First-principles data

formula; space group; case; theory; remark; result; experiment
KPS₂; P-3m1; -; M11-L; -; "onset of strong absorption (10 per μm) 1.784 eV; reflectance at 589 nm 40.97 %; refractive index at 589 nm 4.468; extinction coefficient at 589 nm 0.616; refractive index at 193 nm 0.791; extinction coefficient at 193 nm 1.467"; -
Ta2NbB6; P6/mmm; -; PBEsol; -; "density of states within about 0.2 eV of the Fermi level 0.316 states/eV per atom; shear modulus (Hill average) 218.6 GPa; Young's modulus (Hill average) 532.2 GPa; elastic constant C11 626.3 GPa; elastic constant C12 134.3 GPa; elastic constant C13 208.7 GPa"; -
powellite (CaMoO₄); -; -; r2SCAN; -; "lowest optical phonon at the zone centre (negative if imaginary) 113.4 cm⁻¹; mean electronic relative permittivity 3.746; long-wavelength refractive index (mean over directions) 1.935; birefringence (extraordinary less ordinary index) 0.003"; refractive index = 1.974 (powellite, tetragonal, at 589 nm), size of the birefringence = 0.011 (powellite, at 589 nm)
calcium strontium zirconium oxide (Ca₂SrZr₂O₇); I4/mmm; -; r2SCAN; doubtful: two programs disagree under PBEsol; lattice constant c 20.22 Å; -
PdPtNi₂GeSi; P4mm; uniaxially strained by -0.8% along [110]; r2SCAN; -; volume 13.0 Å³/atom; -
ordered Cd₀.₂Mg₀.₈S₀.₈Se₀.₂; I-4m2; -; SCAN+rVV10; -; formation energy -1.46 eV/atom; -
ordered Sc₀.₅In₀.₂₅Ga₀.₂₅N; P2/m; -; N12; -; volume 10.9 Å³/atom; -
La-Pt-Cu compound LaPt₃Cu₂; P6/mmm; -; HSE06; doubtful: it includes the strain energy of another functional's geometry; formation energy -0.77 eV/atom; -
magnesium cobalt germanide (MgCoGe); P4/nmm; (001) plane strained biaxially by +1.5%; PBEsol; -; volume 15.3 Å³/atom; -
ordered Ga₀.₆Al₀.₄As₀.₈Sb₀.₂; R3m; -; HSE06; -; computed smallest direct gap 0.672 eV; -
Ca-Au-Al compound CaAuAl; P4/nmm; -; OFR2; -; density of states within about 0.2 eV of the Fermi level 0.498 states/eV per atom; -
ordered Ga₀.₅Al₀.₅P₀.₅Sb₀.₅; Pmc2₁; constrained to the GaAlAsSb lattice; HSE06; -; computed band gap 0.80 eV; -
Cs₂BaCaZnSe₄; Cm; -; r2SCAN+D3(BJ); doubtful: it includes the strain energy of another functional's geometry; energy of mixing from Cs2BaZn2Se4 and Cs2BaCa2Se4 in the C2/m structure 10.21 meV/atom; -
Y-Pt-Cu-Al compound Y₃Pt₂CuAl₃; P-62m; -; PBEsol; -; "density of states within about 0.2 eV of the Fermi level 0.614 states/eV per atom; shear modulus (Hill average) 45.83 GPa; Young's modulus (Hill average) 120.8 GPa; elastic constant C11 157.1 GPa; elastic constant C12 75.19 GPa; elastic constant C13 94.92 GPa"; -
ordered LuAl₀.₅Ga₀.₅N₂; C2/m; constrained to the Sc₂AlGaN₄ lattice; r2SCAN; -; static dielectric constant 27.3; -
Cd₂Be₄SOTe₄; C2; -; PBEsol; -; computed smallest direct gap 0.745 eV; -